Computed values

## hydroxylated m-HfO2(-111) slab with 2.3 singly coordinated and 2.3 bridge-bonded OH groups per nm² of surface, O atom (bonded to H and Si, and to Hf of the surface; donating an H bond to O) of intact adsorbed SiMe3(OH), θ = 0.76 nm⁻²
HSE06 ΔSCF on r2SCAN+rVV10 geometries results
remark: its lab check passed, but had no case like this
binding energy Eb of the oxygen 1s level with respect to the vacuum level of the surface without adsorbates (calibrated to one measured line): 537.12 eV
ΔBE(O 1s) vs. the substrate peak: 1.92 eV

## OH- and H-passivated Ge(100)-2×1 (one of each per dimer, OH lining one side of the row and H the other), surface O atom (bonded to H, and to Hf of the adsorbate; donating an H bond to Cl; level with the adsorbate-free surface's top heavy atom) beside reacted HfCl4 (split into Cl3HHfO (with OH from the slab, on O) and Cl (on Ge)), θ = 0.78 nm⁻²
PBEsol ΔSCF on r2SCAN+rVV10 geometries results
remark: its lab check passed, but had no case like this; other products may be lower
binding energy Eb of the oxygen 1s level with respect to the vacuum level of the surface without adsorbates (calibrated to one measured line): 536.01 eV